Formula  Symmetry  System  expt.  Method  ⟨m_h*⟩ (G₀W₀) [m_e]
BeAl2S4  Pnma  start: r²SCAN, carriers: holes  -  G0W0@r2SCAN, with spin-orbit coupling where it matters, averaged at 300 K, over all directions  1.68
ZnGaSbTe  R3m  -  -  G0W0@r2SCAN, with spin-orbit coupling where it matters, averaged at 300 K, over all directions  0.28
MgInSbTe  R3m  -  -  G0W0@r2SCAN, with spin-orbit coupling where it matters, averaged at 300 K, over all directions  0.23
Cd2Sc3SbS8  R-3m  start: r²SCAN, carriers: holes  -  G0W0@r2SCAN, with spin-orbit coupling where it matters, averaged at 300 K, over all directions  0.66
ZnAlSbTe  R3m  -  -  G0W0@r2SCAN, with spin-orbit coupling where it matters, averaged at 300 K, over all directions  0.37
SiC (silicon carbide)  Pnnm  start: r²SCAN, carriers: holes  SiC (phase not stated): hole mass = 1 m_e  G0W0@r2SCAN, with spin-orbit coupling where it matters, averaged at 300 K, over all directions  1.07
BiMg2AlTe2  P3m1  start: r²SCAN, carriers: holes  -  G0W0@r2SCAN, with spin-orbit coupling where it matters, averaged at 300 K, over all directions  0.16
PbZrSi2Se6  P312  start: r²SCAN, carriers: holes  -  G0W0@r2SCAN, with spin-orbit coupling where it matters, averaged at 300 K, over all directions  0.68
β-cristobalite-type GeO2  I-42d  -  -  G0W0@r2SCAN, with spin-orbit coupling where it matters, averaged at 300 K, over all directions  4.94
Tl2Si2O5  Pbcn  start: r²SCAN, carriers: holes  -  G0W0@r2SCAN, with spin-orbit coupling where it matters, averaged at 300 K, over all directions  1.00
antiperovskite Sr3BiN  -  start: r²SCAN, carriers: holes  -  G0W0@r2SCAN, with spin-orbit coupling where it matters, averaged at 300 K  0.20
Zn2SiO4-III  Pnma  -  -  G0W0@r2SCAN, with spin-orbit coupling where it matters, averaged at 300 K, over all directions  2.12